Calculated properties

| Formula | System | Functional | Result |
|---|---|---|---|
| an isolated pair of neutral Mg and Cs atoms | lowest electronic state found | scalar-relativistic r2SCAN | energy of the next electron configuration found above the lowest (1.2 Å apart) 0.20 eV; energy of the next electron configuration found above the lowest (1.3 Å apart) 0.40 eV; energy of the next electron configuration found above the lowest (1.4 Å apart) 0.46 eV; energy of the next electron configuration found above the lowest (1.5 Å apart) 0.45 eV; energy of the next electron configuration found above the lowest (1.6 Å apart) 0.42 eV; energy of the next electron configuration found above the lowest (1.8 Å apart) 0.37 eV |
| W–Hg pair (neutral atoms, isolated) | lowest-lying electronic state obtained | scalar-relativistic r2SCAN | energy of the next electron configuration found above the lowest (1.2 Å apart) 0.56 eV; energy of the next electron configuration found above the lowest (1.3 Å apart) 0.62 eV; energy of the next electron configuration found above the lowest (1.4 Å apart) 0.43 eV; energy of the next electron configuration found above the lowest (1.5 Å apart) 0.05 eV; energy of the next electron configuration found above the lowest (1.6 Å apart) 0.17 eV; energy of the next electron configuration found above the lowest (1.8 Å apart) 0.07 eV |
| Sc–Ta pair (neutral atoms, isolated) | lowest-lying electronic state obtained | scalar-relativistic r2SCAN | energy of the next electron configuration found above the lowest (1.6 Å apart) 0.51 eV; energy of the next electron configuration found above the lowest (1.8 Å apart) 0.25 eV; energy of the next electron configuration found above the lowest (2 Å apart) 0.48 eV; energy of the next electron configuration found above the lowest (2.2 Å apart) 0.25 eV |
| Fe–Sn pair (neutral atoms, isolated) | lowest-lying electronic state obtained | scalar-relativistic r2SCAN | energy of the next electron configuration found above the lowest (1 Å apart) 0.01 eV; energy of the next electron configuration found above the lowest (1.1 Å apart) 0.04 eV; energy of the next electron configuration found above the lowest (1.2 Å apart) 0.05 eV; energy of the next electron configuration found above the lowest (1.3 Å apart) 0.22 eV; energy of the next electron configuration found above the lowest (1.4 Å apart) 0.21 eV; energy of the next electron configuration found above the lowest (1.5 Å apart) 0.23 eV |
| an isolated pair of neutral In and Xe atoms | lowest electronic state found | scalar-relativistic r2SCAN | energy of the next electron configuration found above the lowest (0.35 Å apart) 0.36 eV; energy of the next electron configuration found above the lowest (0.5 Å apart) 0.53 eV; energy of the next electron configuration found above the lowest (0.6 Å apart) 0.65 eV; energy of the next electron configuration found above the lowest (0.7 Å apart) 0.22 eV; energy of the next electron configuration found above the lowest (0.8 Å apart) 0.02 eV; energy of the next electron configuration found above the lowest (0.9 Å apart) 0.17 eV |
| F–Ca pair (neutral atoms, isolated) | lowest-lying electronic state obtained | scalar-relativistic r2SCAN | energy of the next electron configuration found above the lowest (0.125 Å apart) 0.53 eV; energy of the next electron configuration found above the lowest (0.15 Å apart) 0.90 eV; energy of the next electron configuration found above the lowest (0.2 Å apart) 0.88 eV; energy of the next electron configuration found above the lowest (0.25 Å apart) 0.90 eV; energy of the next electron configuration found above the lowest (0.4 Å apart) 0.45 eV; energy of the next electron configuration found above the lowest (0.6 Å apart) 0.28 eV |
| an isolated pair of neutral O and Zr atoms | lowest electronic state found | scalar-relativistic r2SCAN | energy of the next electron configuration found above the lowest (0.3 Å apart) 0.39 eV; energy of the next electron configuration found above the lowest (0.35 Å apart) 0.05 eV; energy of the next electron configuration found above the lowest (0.4 Å apart) 0.20 eV; energy of the next electron configuration found above the lowest (0.45 Å apart) 0.40 eV; energy of the next electron configuration found above the lowest (0.5 Å apart) 0.45 eV; energy of the next electron configuration found above the lowest (0.6 Å apart) 0.04 eV |
| Li–Re pair (neutral atoms, isolated) | lowest-lying electronic state obtained | scalar-relativistic r2SCAN | energy of the next electron configuration found above the lowest (1.5 Å apart) 0.09 eV; energy of the next electron configuration found above the lowest (1.6 Å apart) 0.29 eV; energy of the next electron configuration found above the lowest (1.8 Å apart) 0.72 eV; energy of the next electron configuration found above the lowest (2 Å apart) 0.45 eV; energy of the next electron configuration found above the lowest (2.2 Å apart) 0.30 eV |
| Sb–Lu pair (neutral atoms, isolated) | lowest-lying electronic state obtained | scalar-relativistic r2SCAN | energy of the next electron configuration found above the lowest (0.4 Å apart) 0.63 eV; energy of the next electron configuration found above the lowest (0.45 Å apart) 0.22 eV; energy of the next electron configuration found above the lowest (0.5 Å apart) 0.39 eV; energy of the next electron configuration found above the lowest (0.6 Å apart) 0.43 eV; energy of the next electron configuration found above the lowest (0.7 Å apart) 0.01 eV; energy of the next electron configuration found above the lowest (0.8 Å apart) 0.07 eV |
| He–Re pair (neutral atoms, isolated) | lowest-lying electronic state obtained | scalar-relativistic r2SCAN | energy of the next electron configuration found above the lowest (1.5 Å apart) 0.07 eV; energy of the next electron configuration found above the lowest (1.6 Å apart) 0.42 eV; energy of the next electron configuration found above the lowest (1.8 Å apart) 0.63 eV; energy of the next electron configuration found above the lowest (2 Å apart) 0.79 eV; energy of the next electron configuration found above the lowest (2.2 Å apart) 0.92 eV |
| Cd–Hg pair (neutral atoms, isolated) | lowest-lying electronic state obtained | scalar-relativistic r2SCAN | energy of the next electron configuration found above the lowest (0.45 Å apart) 0.87 eV; energy of the next electron configuration found above the lowest (0.6 Å apart) 0.81 eV; energy of the next electron configuration found above the lowest (0.7 Å apart) 0.94 eV; energy of the next electron configuration found above the lowest (1 Å apart) 0.35 eV; energy of the next electron configuration found above the lowest (1.3 Å apart) 0.47 eV; energy of the next electron configuration found above the lowest (1.4 Å apart) 0.56 eV |
| Zr–Os pair (neutral atoms, isolated) | lowest-lying electronic state obtained | scalar-relativistic r2SCAN | energy of the next electron configuration found above the lowest (0.8 Å apart) 0.21 eV; energy of the next electron configuration found above the lowest (0.9 Å apart) 0.65 eV; energy of the next electron configuration found above the lowest (1 Å apart) 0.81 eV; energy of the next electron configuration found above the lowest (1.1 Å apart) 0.80 eV; energy of the next electron configuration found above the lowest (1.2 Å apart) 0.74 eV; energy of the next electron configuration found above the lowest (1.3 Å apart) 0.70 eV |
| an isolated pair of neutral Sn and Lu atoms | lowest electronic state found | scalar-relativistic r2SCAN | energy of the next electron configuration found above the lowest (1.8 Å apart) 0.70 eV; energy of the next electron configuration found above the lowest (2 Å apart) 0.22 eV; energy of the next electron configuration found above the lowest (2.2 Å apart) 0.35 eV; energy of the next electron configuration found above the lowest (2.4 Å apart) 0.29 eV; energy of the next electron configuration found above the lowest (2.6 Å apart) 0.05 eV |
| Al–Ar pair (neutral atoms, isolated) | lowest-lying electronic state obtained | scalar-relativistic r2SCAN | energy of the next electron configuration found above the lowest (2.6 Å apart) 0.95 eV; energy of the next electron configuration found above the lowest (2.8 Å apart) 0.67 eV; energy of the next electron configuration found above the lowest (3 Å apart) 0.46 eV; energy of the next electron configuration found above the lowest (3.25 Å apart) 0.28 eV |
| an isolated pair of neutral Ar and Ru atoms | lowest electronic state found | scalar-relativistic r2SCAN | energy of the next electron configuration found above the lowest (3 Å apart) 0.06 eV; energy of the next electron configuration found above the lowest (3.25 Å apart) 0.04 eV |
| Cr–Ge pair (neutral atoms, isolated) | lowest-lying electronic state obtained | scalar-relativistic r2SCAN | energy of the next electron configuration found above the lowest (2.2 Å apart) 0.01 eV |
| Ti–Re pair (neutral atoms, isolated) | lowest-lying electronic state obtained | scalar-relativistic r2SCAN | energy of the next electron configuration found above the lowest (0.7 Å apart) 0.81 eV; energy of the next electron configuration found above the lowest (1.6 Å apart) 0.51 eV; energy of the next electron configuration found above the lowest (1.8 Å apart) 0.82 eV; energy of the next electron configuration found above the lowest (2 Å apart) 0.22 eV |
| an isolated pair of neutral B and Ne atoms | lowest electronic state found | scalar-relativistic r2SCAN | energy of the next electron configuration found above the lowest (0.25 Å apart) 0.97 eV; energy of the next electron configuration found above the lowest (0.3 Å apart) 0.95 eV; energy of the next electron configuration found above the lowest (0.35 Å apart) 0.13 eV; energy of the next electron configuration found above the lowest (0.4 Å apart) 0.73 eV; energy of the next electron configuration found above the lowest (0.45 Å apart) 0.69 eV; energy of the next electron configuration found above the lowest (0.5 Å apart) 0.61 eV |
| K–Y pair (neutral atoms, isolated) | lowest-lying electronic state obtained | scalar-relativistic r2SCAN | energy of the next electron configuration found above the lowest (1.2 Å apart) 0.44 eV; energy of the next electron configuration found above the lowest (1.3 Å apart) 0.16 eV; energy of the next electron configuration found above the lowest (1.4 Å apart) 0.01 eV; energy of the next electron configuration found above the lowest (1.5 Å apart) 0.20 eV; energy of the next electron configuration found above the lowest (1.6 Å apart) 0.01 eV; energy of the next electron configuration found above the lowest (1.8 Å apart) 0.11 eV |
| Rb–Hg pair (neutral atoms, isolated) | lowest-lying electronic state obtained | scalar-relativistic r2SCAN | energy of the next electron configuration found above the lowest (0.35 Å apart) 0.81 eV; energy of the next electron configuration found above the lowest (0.4 Å apart) 0.56 eV; energy of the next electron configuration found above the lowest (0.45 Å apart) 0.40 eV; energy of the next electron configuration found above the lowest (0.5 Å apart) 0.16 eV; energy of the next electron configuration found above the lowest (0.6 Å apart) 0.65 eV; energy of the next electron configuration found above the lowest (0.7 Å apart) 0.57 eV |
| Br–Rh pair (neutral atoms, isolated) | lowest-lying electronic state obtained | scalar-relativistic r2SCAN | energy of the next electron configuration found above the lowest (1.6 Å apart) 0.80 eV; energy of the next electron configuration found above the lowest (1.8 Å apart) 0.35 eV; energy of the next electron configuration found above the lowest (2 Å apart) 0.02 eV; energy of the next electron configuration found above the lowest (2.2 Å apart) 0.08 eV |
| Be–Ta pair (neutral atoms, isolated) | lowest-lying electronic state obtained | scalar-relativistic r2SCAN | energy of the next electron configuration found above the lowest (2 Å apart) 0.53 eV; energy of the next electron configuration found above the lowest (2.2 Å apart) 0.46 eV |
| an isolated pair of neutral Rb and Ru atoms | lowest electronic state found | scalar-relativistic r2SCAN | energy of the next electron configuration found above the lowest (1.6 Å apart) 0.68 eV; energy of the next electron configuration found above the lowest (2 Å apart) 0.62 eV; energy of the next electron configuration found above the lowest (2.2 Å apart) 0.01 eV; energy of the next electron configuration found above the lowest (2.4 Å apart) 0.08 eV; energy of the next electron configuration found above the lowest (2.6 Å apart) 0.11 eV |
| Mn–Ir pair (neutral atoms, isolated) | lowest-lying electronic state obtained | scalar-relativistic r2SCAN | energy of the next electron configuration found above the lowest (1.3 Å apart) 0.59 eV; energy of the next electron configuration found above the lowest (1.4 Å apart) 0.54 eV; energy of the next electron configuration found above the lowest (1.5 Å apart) 0.08 eV; energy of the next electron configuration found above the lowest (1.6 Å apart) 0.24 eV; energy of the next electron configuration found above the lowest (1.8 Å apart) 0.08 eV; energy of the next electron configuration found above the lowest (2 Å apart) 0.12 eV |